Computed values

* AlInSb2 in R3m: r2SCAN+rVV10 enthalpy of formation -0.20 eV per atom